{"compound": "amorphous oxide with a metal composition of In:Ga:Zn = 1:4:1", "system": "Zn atom (bonded to 4 O; to 5 O without the defect; 2.62 Å from the defect) at interstitial H (charge -1; as H on metal; nearest metals In at 1.9 Å, Ga at 1.9 Å, Zn at 2.6 Å, Ga at 2.8 Å and Zn at 3.1 Å)", "method": "r2SCAN", "remark": "such values missed their lab check; a learned potential made the glass; usually not the lowest form at this charge; includes a lasting rearrangement of the glass; the sign means little, as η is near 1", "⁶⁷Zn quadrupole coupling constant (C_Q) [MHz]": -28.8, "asymmetry parameter of the nuclear quadrupole interaction": 0.93}
{"compound": "amorphous InZnO_x (In/Zn = 5/1)", "system": "Zn atom (bonded to 5 O; 3.18 Å from the defect) at an O vacancy (charge +2; the missing O was bonded to 3 In and 1 Zn; nearest metals Zn at 1.3 Å, In at 2.3 Å, In at 2.4 Å, In at 2.9 Å and Zn at 3.2 Å)", "method": "LAK on r²SCAN geometries", "remark": "such values missed their lab check; a learned potential made the glass; includes a lasting rearrangement of the glass", "⁶⁷Zn quadrupole coupling constant (C_Q) [MHz]": 13.5}
{"compound": "amorphous GaZnO_x (Ga/Zn = 1/5)", "system": "Zn atom (bonded to 4 O; 2.43 Å from the defect) at an O vacancy (charge 0; the missing O was bonded to 4 Zn; nearest metals Zn at 1.5 Å, Zn at 1.5 Å, Zn at 1.9 Å, Zn at 2.4 Å and Zn at 3.4 Å)", "method": "r2SCAN", "remark": "such values missed their lab check; a learned potential made the glass", "⁶⁷Zn quadrupole coupling constant (C_Q) [MHz]": 33.2, "asymmetry parameter of the nuclear quadrupole interaction": 0.11}
{"compound": "amorphous In-Zn oxide (In:Zn = 1:2)", "system": "Zn atom (bonded to 4 O at 1.95 to 2.02 Å), defect-free, quenched sample 6", "method": "r²SCAN with semicore states", "remark": "such values missed their lab check; a learned potential made the glass", "⁶⁷Zn quadrupole coupling constant (C_Q) [MHz]": -15.5}